Computed values

## SrGaGe3 (P21/m)
r2SCAN meta-GGA results
worst-axis ρ_0λ: 37.9 ×10⁻¹⁶ Ω m²

## GdCoGa5 (P4/mmm)
r2SCAN meta-GGA results
worst-axis ρ_0λ: 28.6 ×10⁻¹⁶ Ω m²

## Zr2Pt9Cu (P4/mmm)
r2SCAN meta-GGA results
worst-axis ρ_0λ: 16.8 ×10⁻¹⁶ Ω m²

## V5Cr5P6 (Amm2)
r2SCAN meta-GGA results
worst-axis ρ_0λ: 26.4 ×10⁻¹⁶ Ω m²
degree of transport spin polarisation: -32 %

## NbNi9As2 (P4/mmm)
r2SCAN meta-GGA results
worst-axis ρ_0λ: 31.8 ×10⁻¹⁶ Ω m²
degree of transport spin polarisation: 47 %

## LaNiRhGaSn (P4/nmm)
r2SCAN meta-GGA results
worst-axis ρ_0λ: 19.5 ×10⁻¹⁶ Ω m²

## MnTa4C2S4 (P2/m)
r2SCAN meta-GGA results
worst-axis ρ_0λ: 120 ×10⁻¹⁶ Ω m²

## Ag5InSn (P4/mmm)
r2SCAN meta-GGA results
worst-axis ρ_0λ: 10.5 ×10⁻¹⁶ Ω m²

## CePd2Al2 (P4/nmm)
r2SCAN meta-GGA results
worst-axis ρ_0λ: 32.9 ×10⁻¹⁶ Ω m²
degree of transport spin polarisation: -6 %

## La2MgSb4 (P-4m2)
r2SCAN+rVV10 results
worst-axis ρ_0λ: 866 ×10⁻¹⁶ Ω m²

## Hf3Zr3MnSn2 (P-62m)
r2SCAN meta-GGA results
worst-axis ρ_0λ: 46.6 ×10⁻¹⁶ Ω m²

## RhPdCu3 (Cm)
r2SCAN meta-GGA results
worst-axis ρ_0λ: 17.3 ×10⁻¹⁶ Ω m²

## NbNiRu (Amm2)
r2SCAN meta-GGA results
worst-axis ρ_0λ: 21.5 ×10⁻¹⁶ Ω m²

## La3Cu4 (Cmcm)
r2SCAN meta-GGA results
worst-axis ρ_0λ: 19.2 ×10⁻¹⁶ Ω m²

## Y3ZrS6 (R-3)
r2SCAN meta-GGA results
worst-axis ρ_0λ: 946 ×10⁻¹⁶ Ω m²
degree of transport spin polarisation: 99 %

## Pd3RhTe6 (R3)
r2SCAN meta-GGA results
worst-axis ρ_0λ: 20.2 ×10⁻¹⁶ Ω m²

## LaRh3Si7 (R-3c)
r2SCAN meta-GGA results
worst-axis ρ_0λ: 164 ×10⁻¹⁶ Ω m²

## Ba3Pd4Zn7 (C2/m)
r2SCAN meta-GGA results
worst-axis ρ_0λ: 39.7 ×10⁻¹⁶ Ω m²

## Au4Zn3Al (I4/mmm)
r2SCAN meta-GGA results
worst-axis ρ_0λ: 10.4 ×10⁻¹⁶ Ω m²

## La2Au6Al3 (R-3c)
r2SCAN meta-GGA results
worst-axis ρ_0λ: 31.4 ×10⁻¹⁶ Ω m²

## RhZn2In (I-4m2)
r2SCAN meta-GGA results
worst-axis ρ_0λ: 18.9 ×10⁻¹⁶ Ω m²

## ZrNi12Al3 (P4/mmm)
r2SCAN meta-GGA results
worst-axis ρ_0λ: 35.6 ×10⁻¹⁶ Ω m²
degree of transport spin polarisation: 12 %

## BaNi2Sn2 (C2/m)
r2SCAN meta-GGA results
worst-axis ρ_0λ: 22.1 ×10⁻¹⁶ Ω m²

## La4RuTe3 (P2/c)
r2SCAN+rVV10 results
worst-axis ρ_0λ: 235 ×10⁻¹⁶ Ω m²